{"formula": "the gas-phase dissociative electron attachment e⁻ + VH → V + H⁻", "xc": "B2GP-PLYP-D3(BJ)//ωB97X-D3(BJ)", "remark": "not checked against measurements; a ground state's spin is unsure", "reaction threshold energy from thermochemistry at 0 K [eV]": 1.78}
{"formula": "electron-impact cracking of IrI(CO)₃ gas to IrI(CO)₂⁺ + CO + 2e⁻", "xc": "ωB97M-V//ωB97X-D3(BJ)", "remark": "not checked against measurements", "reaction threshold energy from thermochemistry at 0 K [eV]": 10.48}
{"formula": "gas-phase dissociative electron attachment e⁻ + MeSO3H → CH3SO2⁻ + OH", "case": "parent molecule: methanesulfonic acid", "xc": "r2SCAN-D4//ωB97X-D3(BJ)", "remark": "not checked against measurements", "reaction threshold energy from thermochemistry at 0 K [eV]": 1.34}
{"formula": "the gas-phase ion-pair formation e⁻ + RuOCl → RuCl⁺ + O⁻ + e⁻", "xc": "B2GP-PLYP-D3(BJ)//ωB97X-D3(BJ)", "remark": "not checked against measurements; a ground state's spin is unsure", "reaction threshold energy from thermochemistry at 0 K [eV]": 11.67}
{"formula": "gas-phase dissociative ionization e⁻ + c-C4H2F4 → C4H2F3⁺ (SMILES F[C]1C=CC1(F)F) + F + 2 e⁻", "case": "parent molecule: 3,3,4,4-tetrafluorocyclobutene", "xc": "ωB97M-V//ωB97X-D3(BJ)", "reaction threshold energy from thermochemistry at 0 K [eV]": 12.74}
{"formula": "Cl⁻ formation from gaseous HfCl₃(NH₃) by electron-induced ion-pair dissociation, leaving HfCl₂(NH₃)⁺", "xc": "PBE0-D3(BJ)//ωB97X-D3(BJ)", "remark": "not checked against measurements", "reaction threshold energy from thermochemistry at 0 K [eV]": 7.56}
{"formula": "the gas-phase dissociative electron attachment e⁻ + Zr(CH2SiMe3)Cl3 → ZrCl3⁻ + CH2SiMe3", "xc": "r2SCAN-D4//ωB97X-D3(BJ)", "remark": "not checked against measurements; a ground state's spin is unsure", "reaction threshold energy from thermochemistry at 0 K [eV]": 1.73}
{"formula": "gas-phase dissociative ionization e⁻ + Te(OH)(OEt) → Te(OEt) + OH⁺ + 2 e⁻", "xc": "ωB97M-V//ωB97X-D3(BJ)", "remark": "not checked against measurements", "reaction threshold energy from thermochemistry at 0 K [eV]": 15.80}
{"formula": "Cl-atom loss on electron ionization of gaseous B(SiH₃)Cl₂ (products: B(SiH₃)Cl⁺ + Cl + 2 e⁻)", "xc": "r2SCAN-D4//ωB97X-D3(BJ)", "remark": "not checked against measurements", "reaction threshold energy from thermochemistry at 0 K [eV]": 11.99}
{"formula": "the gas-phase dissociative electron attachment e⁻ + Se(tBu)Cl → SeCl + tBu⁻", "xc": "ωB97M-V//ωB97X-D3(BJ)", "remark": "not checked against measurements", "reaction threshold energy from thermochemistry at 0 K [eV]": 2.64}
{"formula": "gas-phase dissociative ionization e⁻ + GeHMeCl → GeHMe⁺ + Cl + 2 e⁻", "xc": "PBE0-D3(BJ)//ωB97X-D3(BJ)", "remark": "not checked against measurements", "reaction threshold energy from thermochemistry at 0 K [eV]": 11.49}
{"formula": "gas-phase ion-pair formation e⁻ + Zr(NMe2)2 → Zr(NMe2)⁺ (rearranged) + NMe2⁻ + e⁻", "xc": "PBE0-D3(BJ)//ωB97X-D3(BJ)", "remark": "not checked against measurements; a ground state's spin is unsure", "reaction threshold energy from thermochemistry at 0 K [eV]": 8.96}
{"formula": "dissociative attachment of a free electron to SO(OH)₂ (gas phase, products SO₂(OH)⁻ and H)", "case": "parent molecule: sulfurous acid", "xc": "ωB97M-V//ωB97X-D3(BJ)", "remark": "not checked against measurements", "reaction threshold energy from thermochemistry at 0 K [eV]": 0.53}
{"formula": "gas-phase dissociative ionization e⁻ + InMe2(CH2Ph) → InMe(CH2Ph) + CH3⁺ + 2 e⁻", "xc": "PBE0-D3(BJ)//ωB97X-D3(BJ)", "remark": "not checked against measurements", "reaction threshold energy from thermochemistry at 0 K [eV]": 12.52}
{"formula": "gas-phase DEA reaction CoHCl + e⁻ → CoH + Cl⁻", "xc": "B2GP-PLYP-D3(BJ)//ωB97X-D3(BJ)", "remark": "not checked against measurements; spin-contaminated; an electronic state is unsure", "reaction threshold energy from thermochemistry at 0 K [eV]": 0.95}
{"formula": "the gas-phase dissociative ionization e⁻ + WH → W + H⁺ + 2 e⁻", "xc": "CCSD(T)//ωB97X-D3(BJ)", "remark": "not checked against measurements; a ground state's spin is unsure", "reaction threshold energy from thermochemistry at 0 K [eV]": 16.41}
{"formula": "Cl-atom loss on electron ionization of gaseous CFClBr₂ (products: CFBr₂⁺ + Cl + 2 e⁻)", "xc": "B2GP-PLYP-D3(BJ)//ωB97X-D3(BJ)", "remark": "this method's mean absolute error is over its lab check's limit", "reaction threshold energy from thermochemistry at 0 K [eV]": 11.05}
{"formula": "the gas-phase ion-pair formation e⁻ + Mo(cod)(CO)2 → Mo(cod)(CO)⁻ + CO⁺ + e⁻", "case": "cod: 1,5-cyclooctadiene", "xc": "B2GP-PLYP-D3(BJ)//ωB97X-D3(BJ)", "remark": "not checked against measurements; spin-contaminated", "reaction threshold energy from thermochemistry at 0 K [eV]": 15.35}
{"formula": "dissociative attachment of a free electron to ScH₂(NH₂) (gas phase, products ScH(NH₂)⁻ and H)", "xc": "ωB97M-V//ωB97X-D3(BJ)", "remark": "not checked against measurements", "reaction threshold energy from thermochemistry at 0 K [eV]": 2.55}
{"formula": "H⁻ formation from gaseous CH₂Br by electron-induced ion-pair dissociation, leaving CHBr⁺", "xc": "B2GP-PLYP-D3(BJ)//ωB97X-D3(BJ)", "remark": "not checked against measurements", "reaction threshold energy from thermochemistry at 0 K [eV]": 12.73}
{"formula": "the gas-phase dissociative ionization e⁻ + SiH2(SMe) → SiH(SMe)⁺ + H + 2 e⁻", "xc": "B2GP-PLYP-D3(BJ)//ωB97X-D3(BJ)", "remark": "not checked against measurements", "reaction threshold energy from thermochemistry at 0 K [eV]": 10.60}
{"formula": "the gas-phase ion-pair formation e⁻ + CoMe(CO) → CoMe⁻ + CO⁺ + e⁻", "xc": "CCSD(T)//ωB97X-D3(BJ)", "remark": "not checked against measurements; a ground state's spin is unsure", "reaction threshold energy from thermochemistry at 0 K [eV]": 14.92}
{"formula": "dissociative attachment of a free electron to CH₂Cl (gas phase, products CHCl⁻ and H)", "xc": "ωB97M-V//ωB97X-D3(BJ)", "remark": "not checked against measurements", "reaction threshold energy from thermochemistry at 0 K [eV]": 3.13}
{"formula": "gas-phase dissociative ionization e⁻ + ZnMe(SMe) → Zn(SMe)⁺ + CH3 + 2 e⁻", "xc": "CCSD(T)//ωB97X-D3(BJ)", "remark": "not checked against measurements", "reaction threshold energy from thermochemistry at 0 K [eV]": 10.95}
{"formula": "the gas-phase dissociative electron attachment e⁻ + Al(NMe2)2 → Al(NMe2) + NMe2⁻", "xc": "r2SCAN-D4//ωB97X-D3(BJ)", "remark": "not checked against measurements", "reaction threshold energy from thermochemistry at 0 K [eV]": 1.66}
{"formula": "Cu⁻ + O₂CH channel in DEA to Cu(O₂CH) in the gas phase", "xc": "ωB97M-V//ωB97X-D3(BJ)", "remark": "not checked against measurements", "reaction threshold energy from thermochemistry at 0 K [eV]": 2.60}
{"formula": "the gas-phase dissociative electron attachment e⁻ + SiHFBrI → SiHBrI⁻ + F", "xc": "CCSD(T)//ωB97X-D3(BJ)", "remark": "not checked against measurements", "reaction threshold energy from thermochemistry at 0 K [eV]": 3.74}
{"formula": "the gas-phase dissociative electron attachment e⁻ + MoCpCl(CO)2 → MoCp(CO)2⁻ + Cl", "xc": "ωB97M-V//ωB97X-D3(BJ)", "remark": "not checked against measurements; a ground state's spin is unsure", "reaction threshold energy from thermochemistry at 0 K [eV]": 2.51}
{"formula": "gas-phase electron-impact dissociative ionization Ta(OH)₃ + e⁻ → OH⁺ + Ta(OH)₂ + 2e⁻", "xc": "r2SCAN-D4//ωB97X-D3(BJ)", "remark": "not checked against measurements; a ground state's spin is unsure", "reaction threshold energy from thermochemistry at 0 K [eV]": 18.13}
{"formula": "dissociative electron ionisation of an isolated BF(OH)₂ molecule giving neutral B(OH)₂, F⁺ and 2 outgoing electrons", "xc": "ωB97M-V//ωB97X-D3(BJ)", "remark": "not checked against measurements", "reaction threshold energy from thermochemistry at 0 K [eV]": 24.69}
{"formula": "electron-impact cracking of W(CO)(N₂) gas to W(N₂)⁺ + CO + 2e⁻", "xc": "ωB97M-V//ωB97X-D3(BJ)", "remark": "not checked against measurements; a ground state's spin is unsure", "reaction threshold energy from thermochemistry at 0 K [eV]": 8.05}
{"formula": "the gas-phase dissociative ionization e⁻ + MgCl(OtBu) → Mg(OtBu)⁺ (rearranged) + Cl + 2 e⁻", "xc": "B2GP-PLYP-D3(BJ)//ωB97X-D3(BJ)", "remark": "not checked against measurements", "reaction threshold energy from thermochemistry at 0 K [eV]": 11.85}